First-principles data

compound	symmetry	theory	V0 (RPA) [Å^3/atom]
tetragonal Cs2TeCl4F2	I4/mmm	the RPA on the volume (on PBEsol's orbitals)	29.22